Computed values

Fe3Co2Ni3 (space group P3m1); r2SCAN; density of states within about 0.4 eV of the Fermi level 0.882 states/eV per atom; spin polarisation near the Fermi level -69.84 %; largest spin moment on one atom 2.771 μB
Ru2Si (space group Pnma); BEEF-vdW; density of states within about 0.4 eV of the Fermi level 0.805 states/eV per atom
TiRh4Zn2Ge (space group P4/mmm), neutral Ti-on-Rh antisite defect, calculated in a cell of 32 atoms; HSE06; density of states within about 0.4 eV of the Fermi level 0.298 states/eV per atom
HfZrAg (space group P4/nmm); r2SCAN; density of states within about 0.4 eV of the Fermi level 0.881 states/eV per atom
Ta3W12Mo (space group C2/m), Bi substituting for W (site 5 of 6), 1 in 36; r2SCAN; density of states within about 0.4 eV of the Fermi level 0.386 states/eV per atom
YRu2Zn2C (space group P4/mmm); vdW-DF3-opt1; density of states within about 0.4 eV of the Fermi level 0.476 states/eV per atom
CsCl-type RuAl, Cu-for-Al substitution, 1-in-16 replacement; HSEsol; density of states within about 0.4 eV of the Fermi level 0.605 states/eV per atom
Ca5Ir3O12 (space group P-62m); rev-vdW-DF2; density of states within about 0.4 eV of the Fermi level 0.535 states/eV per atom
ZnB2CrO6 (space group R-3), neutral O interstitial, calculated in a cell of 40 atoms; r2SCAN+rVV10 (remark: doubtful: the average over energy may be far from the value at the Fermi level itself, and can even change the other way); density of states within about 0.4 eV of the Fermi level 0.191 states/eV per atom; spin polarisation near the Fermi level 96.14 %
NbPd12Sn3 (space group P4/mmm), neutral Sn-on-Pd antisite defect (site 2 of 5), calculated in a cell of 32 atoms; optB86b-vdW; density of states within about 0.4 eV of the Fermi level 0.496 states/eV per atom
NbPtB (space group Cmcm); HSEsol; density of states within about 0.4 eV of the Fermi level 0.296 states/eV per atom
ZrMn6GaSn5 (space group P-6m2); r2SCAN+rVV10; density of states within about 0.4 eV of the Fermi level 0.649 states/eV per atom; spin polarisation near the Fermi level -39.84 %; largest spin moment on one atom 3.705 μB
infinite-layer CaCuO2, Ni-for-Cu substitution, 1-in-8 replacement; PBEsol (remark: doubtful); density of states within about 0.4 eV of the Fermi level 0.353 states/eV per atom; spin polarisation near the Fermi level -13.30 %
ordered Sn0.5Ge0.25Si0.25 (space group P-6m2), In-for-Si substitution, 1-in-8 replacement; r2SCAN; density of states within about 0.4 eV of the Fermi level 0.108 states/eV per atom
IrB3 (space group P63/mmc); optB88-vdW; density of states within about 0.4 eV of the Fermi level 0.414 states/eV per atom
B2 CoAl (space group Pm-3m); LDA; density of states within about 0.4 eV of the Fermi level 0.501 states/eV per atom
A15 Mo3Sn (space group Pm-3n), Na-for-Sn substitution, 1-in-8 replacement; r2SCAN+SOC; density of states within about 0.4 eV of the Fermi level 0.538 states/eV per atom
VWCr2 (space group Fm-3m); r2SCAN; density of states within about 0.4 eV of the Fermi level 0.583 states/eV per atom
BaCu4As2 (space group R-3m), Sn-for-As substitution, 1-in-8 replacement; r2SCAN; density of states within about 0.4 eV of the Fermi level 0.272 states/eV per atom
YZrZn4 (space group F-43m), neutral Zn vacancy, calculated in a cell of 24 atoms; LDA; density of states within about 0.4 eV of the Fermi level 0.970 states/eV per atom
Ga2NAs (space group R3m), neutral As vacancy, calculated in a cell of 28 atoms; r2SCAN (remark: doubtful); density of states within about 0.4 eV of the Fermi level 0.095 states/eV per atom
NbMo3Se4Te4 (space group P3m1), Cr-for-Mo substitution (next to 6 Se), 1-in-9 replacement; vdW-DF-cx; density of states within about 0.4 eV of the Fermi level 0.365 states/eV per atom; largest spin moment on one atom 1.153 μB
Ti3MoSi4 (space group Pmmm); r2SCAN+SOC; density of states within about 0.4 eV of the Fermi level 0.568 states/eV per atom
Hf3Zr2C5 (space group I4/mmm), neutral H interstitial, 50-atom cell; PBEsol; density of states within about 0.4 eV of the Fermi level 0.153 states/eV per atom